At the r²SCAN+rVV10 level, a single Mo adatom on bare C54-TiSi2(001) (remark: the adatom is metastable, as it's lower once it enters or rearranges the surface; the thin slab distorts; the surface is metastable, as it has a lower form) shows a shortest adatom–Si bond length at the global-minimum site of 2.37 Å, a height above the topmost atom of the clean surface at the most stable adsorption site of 1.66 Å, a q_Bader at the most stable adsorption site of -0.24 e and a Hirshfeld spin moment (absolute value) of the adsorbed atom at its global-minimum adsorption site of 0.38 μ_B.

At the DD-PBE0 level, interstitial Cl in amorphous In-Ga oxide (In:Ga = 2:1) (remark: a learned potential made the glass; not checked against measurements; a lower hop is often missed; one hop doesn't show how mobile it is; the sites that gave a value needn't be typical) shows a σ_site of the lowest single-jump barrier for Cl migration, charge -1 of 0.36 eV.

According to r2SCAN, an O atom (bonded to 3 In and 1 Ga; 3.81 Å from the defect) at an O vacancy with one H 2.7 Å away (charge -1; as H on metal; the missing O was bonded to 1 In and 3 Zn; the metals nearest to the vacant site are In at 1.4 Å, Zn at 2.2 Å, Zn at 2.4 Å, Zn at 3.0 Å and In at 3.2 Å) in amorphous-phase InGaZnO4 (remark: not checked against measurements; a learned potential made the glass; metals trap two of the electrons, and in HSE06 such forms are almost never as stable as charge +1; includes a lasting rearrangement of the glass; without the cell's charged background, about 0.2 eV higher per unit of positive charge; with the core hole its sign may differ) has an initial-state O 1s core-level shift (CLS) from the mean O binding energy in the defect-free film of -0.05 eV and an O 1s binding energy shift in the initial-state approximation, relative to the same atom without the defect of -0.04 eV.

At the rev-vdW-DF2 level, the reaction Al(CH3)Cl2* → AlCl2* + CH3* on Al-terminated D023-ZrAl3(110) shows an Al-C bond length in the transition state (breaking bond) of 2.47 Å, a TS imaginary mode frequency with a frozen slab (absolute value) of 65 cm⁻¹, a net atomic Bader charges summed over the adsorbate in the transition state of -1.28 e and a zero-point vibrational energy correction to the forward reaction barrier of -0.01 eV.

At the r²SCAN+rVV10 level, non-polar orthorhombic (Pbcn) HfO2 with Al on 12.5% of the cation sites and compensating vacancies on 3.12% of the O sites (clamped to the polar phase's (001) plane at -2% biaxial strain, in its own lowest orientation, one quasi-random Hf28Al4O62 cell) shows a volume per cation of 35.21 Å^3 and an average in-plane stress (positive = tensile, negative = compressive) of -0.8 GPa.

According to LAK on r²SCAN geometries, a Ga atom (bonded to 4 O; 3.61 Å from the defect) at interstitial H (charge +1; as a hydroxyl; nearest metals Ga at 2.3 Å, Zn at 2.4 Å, Zn at 2.5 Å, Zn at 2.7 Å and Ga at 2.9 Å) in amorphous multicomponent oxide with In, Ga and Zn cations in a mole ratio of 1:3:2 (remark: such values missed their lab check; a learned potential made the glass; includes a lasting rearrangement of the glass) has a quadrupole interaction constant C_Q of the ⁷¹Ga nucleus of -6.2 MHz.

According to PBEsol (partly with r²SCAN force constants) + T-matrix, Au incorporated on the Ge sublattice (AuGe) in zincblende GeSi in F-43m, cubic (ordered model, charge +1) (remark: not checked against measurements; rough, as its electronic state depends on the k-points; the real, disordered material conducts heat much less well; the force constants are rough) has a lowest resonant phonon-scattering frequency, sharp or broad, from the scattering phase shifts of 1.2 THz.

According to r²SCAN+rVV10, RuO4 on the bare (10-10) surface of wurtzite ZnO (coverage 0.75 per nm², intact) (remark: the gap nearly closes, so it's sensitive to the cell and method) has an adsorption-induced deformation energy of the surface of 0.25 eV, a distortion energy of the adsorbate, E_dist,ads of 0.12 eV, an adsorbate-surface interaction energy E_int at the adsorbed geometry of -1.67 eV, a nonlocal dispersion contribution to the adsorption energy of -0.31 eV, a change in zero-point vibrational energy on adsorption of 0.01 eV and a highest normal-mode wavenumber of the adsorbate in the harmonic approximation of 975 cm⁻¹.